Computed values

compound; system; theory; remark; result
Si-H bond cleavage in Si(SiH3)3-H (Si cluster model) by aqueous HF; 3 additional explicit water molecules, 1 M etchant, direct pathway without adduct formation; LC-ωPBE-D3(BJ)/SMD//B3LYP-D4; this method missed its lab check; "G_rel of the reactant complex (RC) at 25 °C, with the infinitely separated reactants set to zero 31.3 kJ mol⁻¹; G(TS) − ΣG(isolated reactants) at 25 °C for Si–F formation and Si–H scission with transfer of 4 H 109.7 kJ mol⁻¹; relative free energy of the product complex (PC) at 25 °C, with the sum of the isolated reactants set to zero -15.2 kJ mol⁻¹"
the aqueous cleavage of the W-O bond of WO2(OH)-OWO2OH (a cluster model of WO3) by HO2⁻ (keeping its O-O bond); 3 further explicit waters, etchant at 1 mol/L, a path on which the metal first binds the new group; ωB97M-V/C-PCM//B3LYP-D4; "this method missed its lab check; includes the metal's uptake of water; the metal may hold too few waters; forms with a further bridge, which can be much lower, were left out"; "G_rel of the reactant complex (RC) at 25 °C, with the infinitely separated reactants set to zero -113.1 kJ mol⁻¹; G(first intermediate) − G(separated reactants) at 25 °C (intermediate with the bond intact and a new non-water group on the metal) -108.5 kJ mol⁻¹; G(INT2) − G(separated reactants) at 25 °C (bond intact, new non-aqua ligand on the metal) -111.7 kJ mol⁻¹; relative free energy of the product complex (PC) at 25 °C, with the sum of the isolated reactants set to zero -82.8 kJ mol⁻¹"
scission of the Si-N bond of Si(NH2)(OH)2-NH2 (a Si3N4 model cluster) by HF2⁻ in aqueous solution; 3 extra explicit H2O, [etchant] = 1 M, associative pathway; DLPNO-CCSD(T)/CBS//B3LYP-D4 plus ωB97M-V/SMD solvation; this method missed its lab check; "G_rel of the reactant complex (RC) at 25 °C, with the infinitely separated reactants set to zero 11.1 kJ mol⁻¹; free energy of the Si–F bond-forming transition state TS1 relative to the isolated reactants at 25 °C 44.6 kJ mol⁻¹; G(first intermediate, adduct) − G(separated reactants) at 25 °C -28.1 kJ mol⁻¹; second-intermediate free energy referenced to the free reactants (adduct, 25 °C) -38.2 kJ mol⁻¹; Gibbs free energy of TS2 (Si–N bond cleavage) relative to the separated reactants at 25 °C -20.9 kJ mol⁻¹; relative free energy of the product complex (PC) at 25 °C, with the sum of the isolated reactants set to zero -60.5 kJ mol⁻¹"
Al–O bond cleavage in the aluminum silicate cluster model Al(OH)2(H2O)–OSi(OH)3 by aqueous H2O2 with the reagent's O–O bond left intact; extra explicit waters: 3, etchant: 1 M, path: new group binds to the metal first; PBE0-D3(BJ)/SMD//B3LYP-D4; "this method missed its lab check; includes the metal's uptake of water; the metal may hold too few waters; forms with a further bridge, which can be much lower, were left out"; "G_rel of the reactant complex (RC) at 25 °C, with the infinitely separated reactants set to zero -18.7 kJ mol⁻¹; free energy of the Al–O bond-forming transition state TS1 relative to the isolated reactants at 25 °C -1.8 kJ mol⁻¹; G(first intermediate) − G(separated reactants) at 25 °C (intermediate with the bond intact and a new non-water group on the metal) 1.1 kJ mol⁻¹; relative Gibbs energy of TS2 (hydrogen transfer, 25 °C, separated reactants as zero) 4.6 kJ mol⁻¹; G(INT2) − G(separated reactants) at 25 °C (bond intact, new non-aqua ligand on the metal) 4.5 kJ mol⁻¹; TS3 free energy referenced to the free reactants (H transfer, 25 °C) 33.7 kJ mol⁻¹"